r²SCAN+rVV10 predicts that Ag2Br7Cs2K (space group #139) has a states at the Fermi level per eV per atom of its element (Ag 4d) of 0.29 and a states at the Fermi level per eV per atom of its element (Br 4p) of 0.22.

r²SCAN gives Ru2TaV (space group #123) a states at the Fermi level per eV per atom of its element (Ta 5d) of 0.90, a states at the Fermi level per eV per atom of its element (V 3d) of 0.79 and a states at the Fermi level per eV per atom of its element (Ru 4d) of 0.69.

r²SCAN predicts that Sr2AuAl7 (space group P4mm) has a states at the Fermi level per eV per atom of its element (Sr 4d) of 0.27, a states at the Fermi level per eV per atom of its element (Au 5d) of 0.061 and a states at the Fermi level per eV per atom of its element (Al 3p) of 0.23.

r²SCAN+rVV10 gives S3Sb16 (space group #166) a states at the Fermi level per eV per atom of its element (Sb 5s) of 0.016, a states at the Fermi level per eV per atom of its element (Sb 5p) of 0.097 and a states at the Fermi level per eV per atom of its element (S 3p) of 0.046.

r²SCAN predicts that Ni5Zn (space group #65) has a states at the Fermi level per eV per atom of its element (Ni 3d) of 1.02 and a states at the Fermi level per eV per atom of its element (Zn 3d) of 0.020.

r²SCAN predicts that InPPd3 (space group #1) has a states at the Fermi level per eV per atom of its element (Pd 4d) of 0.17, a states at the Fermi level per eV per atom of its element (In 5s) of 0.089, a states at the Fermi level per eV per atom of its element (In 5p) of 0.21 and a states at the Fermi level per eV per atom of its element (P 3p) of 0.33.

r²SCAN+rVV10 gives Sr3LaY3Te8 (space group R-3m) a states at the Fermi level per eV per atom of its element (Sr 4d) of 0.30, a states at the Fermi level per eV per atom of its element (La 5d) of 0.53, a states at the Fermi level per eV per atom of its element (La 4f) of 0.069, a states at the Fermi level per eV per atom of its element (Y 4d) of 0.87, a states at the Fermi level per eV per atom of its element (Te 5s) of 0.003 and a states at the Fermi level per eV per atom of its element (Te 5p) of 0.052.

r²SCAN predicts that ScSe3Zr (space group #12) has a states at the Fermi level per eV per atom of its element (Sc 3d) of 0.51, a states at the Fermi level per eV per atom of its element (Zr 4d) of 1.05 and a states at the Fermi level per eV per atom of its element (Se 4p) of 0.089.

r²SCAN predicts that LuPdSn (space group #189) has a states at the Fermi level per eV per atom of its element (Lu 5d) of 0.42, a states at the Fermi level per eV per atom of its element (Lu 4f) of 0.001, a states at the Fermi level per eV per atom of its element (Pd 4d) of 0.14, a states at the Fermi level per eV per atom of its element (Sn 5s) of 0.035 and a states at the Fermi level per eV per atom of its element (Sn 5p) of 0.36.

r²SCAN predicts that Cu2HfSc3 (space group #123) has a states at the Fermi level per eV per atom of its element (Sc 3d) of 0.75, a states at the Fermi level per eV per atom of its element (Hf 5d) of 1.06 and a states at the Fermi level per eV per atom of its element (Cu 3d) of 0.085.

r²SCAN+rVV10 gives GeSe2Y4 (space group #63) a states at the Fermi level per eV per atom of its element (Y 4d) of 0.74, a states at the Fermi level per eV per atom of its element (Ge 4s) of 0.010, a states at the Fermi level per eV per atom of its element (Ge 4p) of 0.071 and a states at the Fermi level per eV per atom of its element (Se 4p) of 0.060.

r²SCAN predicts that CDy5Ge3 (space group #193) has a states at the Fermi level per eV per atom of its element (Dy 5d) of 0.70, a states at the Fermi level per eV per atom of its element (Ge 4s) of 0.007, a states at the Fermi level per eV per atom of its element (Ge 4p) of 0.69 and a states at the Fermi level per eV per atom of its element (C 2p) of 0.79.

r²SCAN gives GaMg14Sb (space group #187) a states at the Fermi level per eV per atom of its element (Ga 4s) of 0.062, a states at the Fermi level per eV per atom of its element (Ga 4p) of 0.53, a states at the Fermi level per eV per atom of its element (Sb 5s) of 0.018 and a states at the Fermi level per eV per atom of its element (Sb 5p) of 0.25.

r²SCAN gives Sc4Co2Ni (space group R-3m) a states at the Fermi level per eV per atom of its element (Sc 3d) of 0.47, a states at the Fermi level per eV per atom of its element (Co 3d) of 0.30 and a states at the Fermi level per eV per atom of its element (Ni 3d) of 0.14.

r²SCAN gives Fe2PdRh (space group #123) a states at the Fermi level per eV per atom of its element (Fe 3d) of 0.68, a states at the Fermi level per eV per atom of its element (Rh 4d) of 0.23 and a states at the Fermi level per eV per atom of its element (Pd 4d) of 0.13.

r²SCAN predicts that Co2MoGa (space group P4/mmm) has a states at the Fermi level per eV per atom of its element (Co 3d) of 0.33, a states at the Fermi level per eV per atom of its element (Mo 4d) of 0.49, a states at the Fermi level per eV per atom of its element (Ga 4s) of 0.012 and a states at the Fermi level per eV per atom of its element (Ga 4p) of 0.072.